Computed values

[DFT (PBEsol)] MnCoPtGa, (110) film, about 8 Å thick, with Ir for the outermost Co: magnetic moment = 1.1 μB/atom
[hybrid DFT (HSE06)] Bi2CeLi3 (P-3m1, no. 164), (10-10) surface plane, 12.1 Å thick: magnetic moment = 0.2 μB/atom